DFT results

## In1 Pd5 Te1 (P4/mmm)
r2SCAN results
mean Bader charge (Pd): -0.22 e
mean Bader charge (In): 0.84 e
mean Bader charge (Te): 0.26 e